First-principles data

[r²SCAN] orthorhombic LaRu₂SiC in Cmcm, face: (0 1 0): surface energy of the most stable (010) termination = 1.50 J m-2
[r²SCAN] orthorhombic CoOs₂Au₂Al₄ in Cmcm, face: (0 1 0): surface energy of the most stable (010) termination = 1.08 J m-2, electron work function ϕ of the (010) facet in its energetically favoured termination = 5.19 eV